DFT results

1. cubic RhIrAs in F4̄3m, spin-orbit: if heavy: the Boltzmann equation for a metal (on r2SCAN's electron-phonon coupling, with PBEsol's spin-orbit correction) ρ_ph(300 K) 5.07 uOhm cm, minimum over directions of the phonon-limited resistivity ρ at 300 K (r2SCAN, with SOC correction if any) 5.07 uOhm cm, r2SCAN electrical resistivity anisotropy ratio (max/min, including any SOC correction) 1.00, conduction-electron mean free path at 300 K calculated with r2SCAN plus any correction for spin-orbit interaction 20.6 nm, τ_Drude (300 K, r2SCAN, SOC-corrected where applicable) 22.4 fs, ρ(300 K) for 8 nm × 8 nm wire (r2SCAN, SOC-corrected where applicable) 17.6 uOhm cm
2. orthorhombic LiAl₂TaN₄ in Pmn2₁: r2SCAN meta-GGA electronic part of the relative permittivity at the r²SCAN level 4.89
3. TiVC2 in P-3m1, spin-orbit: if heavy: r2SCAN with the coupling to phonons γ (r2SCAN, with SOC correction if any) 6.36 mJ/(mol K²)
4. cubic Hf₄BN₃ in Pm3̄m, spin-orbit: if heavy: the Boltzmann equation for a metal (on r2SCAN's electron-phonon coupling, with PBEsol's spin-orbit correction) ρ_ph(300 K) 22.07 uOhm cm, minimum over directions of the phonon-limited resistivity ρ at 300 K (r2SCAN, with SOC correction if any) 22.07 uOhm cm, r2SCAN electrical resistivity anisotropy ratio (max/min, including any SOC correction) 1.00, conduction-electron mean free path at 300 K calculated with r2SCAN plus any correction for spin-orbit interaction 6.0 nm, τ_Drude (300 K, r2SCAN, SOC-corrected where applicable) 6.9 fs, ρ(300 K) for 8 nm × 8 nm wire (r2SCAN, SOC-corrected where applicable) 33.6 uOhm cm
5. tetragonal Cs₂Tl₂PdSn₂Te₉ in P4/mbm: Boltzmann equation in r2SCAN+rVV10 proportion of κ_L due to wave-like phonon tunnelling at 300 K (Boltzmann equation, r2SCAN) 41.15 %, highest-to-lowest directional ratio of lattice thermal conductivity κ_l at 300 K obtained by solving the BTE with r2SCAN force constants 1.32, lowest principal lattice thermal conductivity at 300 K from the phonon Boltzmann equation with r2SCAN force constants 0.27 W m⁻¹ K⁻¹, average phonon linewidth-to-frequency ratio at 300 K from the Boltzmann transport equation with r2SCAN 5.78 %, direction-averaged lattice thermal conductivity κ_L at 300 K from dispersion-corrected r2SCAN 0.30 W m⁻¹ K⁻¹
6. Ca2HfSnN4 in R-3m, start: r²SCAN, carriers: electrons: G0W0 from r2SCAN, with spin-orbit coupling where it matters, at 300 K n-type DOS effective mass m_d* at the G₀W₀ level 1.29 m0
7. tetragonal beryllium molybdate(3 0 1) slab in I4̄: r2SCAN meta-GGA surface energy per unit area 0.44 J/m^2
8. ThMn3NiP12 in R-3, double counting: fixed, bands: r2scan, kelvin: 600: r2SCAN+DMFT at 600 K with a fixed double counting, paramagnetic, with an assumed rate for phonons (remark: with mostly assumed scattering) ρ(T = 600 K) calculated within DMFT 329 uOhm cm, DMFT Seebeck coefficient at 600 K 103 μV K⁻¹